r2SCAN+rVV10 run on unsupported 8-cation-layer HfO2 (110) slab cleaved from the monoclinic P21/c phase, H2O adsorbed on both faces, 2 per 38 Å² on each (remark: not checked against measurements) finished: average cation Bader charge in cation layer 1 from the surface (averaged over both surfaces) = 2.64 e, average cation Bader charge in cation layer 2 from the surface (averaged over both surfaces) = 2.66 e, average cation Bader charge in cation layer 3 from the surface (averaged over both surfaces) = 2.65 e, average cation Bader charge in cation layer 4 from the surface (averaged over both surfaces) = 2.65 e
r2SCAN+rVV10 run on vacuum-separated Hf0.5Zr0.5O2 (011) slab containing 8 cation planes and constructed from the non-centrosymmetric orthorhombic structure (space group Pca2_1), polar axis c, Hf and Zr in alternate planes, at +1.5% biaxial strain, bare, faces named by its polarization as cut (remark: not checked against measurements; the film left that phase as it relaxed, and what it became depends on the search) finished: mean Bader charge of the cations in cation layer 1 from the face the polarization points toward = 2.61 e, mean Bader charge of the cations in cation layer 2 from the face the polarization points toward = 2.64 e, mean Bader charge of the cations in cation layer 3 from the face the polarization points toward = 2.65 e, mean Bader charge of the cations in cation layer 4 from the face the polarization points toward = 2.66 e, mean Bader charge of the cations in cation layer 5 from the face the polarization points toward = 2.66 e, mean Bader charge of the cations in cation layer 6 from the face the polarization points toward = 2.65 e
r2SCAN+rVV10 run on vacuum-separated ZrO2 (111) slab containing 2 cation planes and constructed from the non-centrosymmetric orthorhombic structure (space group Pca2_1), [001] polar axis, 1×2 in-plane cell, O²⁻ excess on the positive side and deficit on the negative side of 1 each per 92 Å² cell, sides defined by the as-cut polarization (remark: not checked against measurements; the film left that phase as it relaxed, and what it became depends on the search) finished: mean Bader charge of the cations in cation layer 1 from the face the polarization points toward = 2.64 e, mean Bader charge of the cations in cation layer 2 from the face the polarization points toward = 2.64 e
r2SCAN+rVV10 run on a free-standing (0001) film of 5 cation layers cut from α (corundum, R-3c) Al2O3, indexed on a 4.8 × 4.8 × 13.0 Å cell, bare (remark: not checked against measurements) finished: average cation Bader charge in cation layer 1 from the surface (averaged over both surfaces) = 2.48 e, average cation Bader charge in cation layer 2 from the surface (averaged over both surfaces) = 2.52 e, average cation Bader charge in cation layer 3 from the surface (averaged over both surfaces) = 2.52 e
r2SCAN+rVV10 run on free-standing rutile (P42/mnm) GeO2(001) slab with 6 cation layers, pristine surface (remark: not checked against measurements) finished: average cation Bader charge in cation layer 1 from the surface (averaged over both surfaces) = 2.39 e, average cation Bader charge in cation layer 2 from the surface (averaged over both surfaces) = 2.53 e, average cation Bader charge in cation layer 3 from the surface (averaged over both surfaces) = 2.57 e
r2SCAN+rVV10 run on a free-standing (11-20) film of 5 cation layers cut from wurtzite (P63mc) GaN, bare (remark: not checked against measurements) finished: average cation Bader charge in cation layer 1 from the surface (averaged over both surfaces) = 1.52 e, average cation Bader charge in cation layer 2 from the surface (averaged over both surfaces) = 1.62 e, average cation Bader charge in cation layer 3 from the surface (averaged over both surfaces) = 1.60 e
r2SCAN+rVV10 run on a free-standing (0001) film of 6 cation layers cut from wurtzite (P63mc) AlN, bare (remark: not checked against measurements; it may have no barrier to the lower form; only metastable) finished: mean Bader charge of the cations in cation layer 1 from the face the polarization points toward = 2.10 e, mean Bader charge of the cations in cation layer 2 from the face the polarization points toward = 2.42 e, mean Bader charge of the cations in cation layer 3 from the face the polarization points toward = 2.42 e, mean Bader charge of the cations in cation layer 4 from the face the polarization points toward = 2.42 e, mean Bader charge of the cations in cation layer 5 from the face the polarization points toward = 2.42 e, mean Bader charge of the cations in cation layer 6 from the face the polarization points toward = 2.42 e
r2SCAN+rVV10 run on 3-cation-layer unsupported (112) slab of anatase TiO2 (space group I41/amd), pristine surface (remark: not checked against measurements) finished: average cation Bader charge in cation layer 1 from the surface (averaged over both surfaces) = 2.24 e, average cation Bader charge in cation layer 2 from the surface (averaged over both surfaces) = 2.35 e
r2SCAN+rVV10 run on free-standing (110) film of 10 cation layers cut from zinc blende (F-43m) ZnO, indices in the a, b, c = 4.5, 4.5, 4.5 Å setting, adsorbate-free (remark: not checked against measurements) finished: average cation Bader charge in cation layer 1 from the surface (averaged over both surfaces) = 1.22 e, average cation Bader charge in cation layer 2 from the surface (averaged over both surfaces) = 1.25 e, average cation Bader charge in cation layer 3 from the surface (averaged over both surfaces) = 1.25 e, average cation Bader charge in cation layer 4 from the surface (averaged over both surfaces) = 1.26 e, average cation Bader charge in cation layer 5 from the surface (averaged over both surfaces) = 1.26 e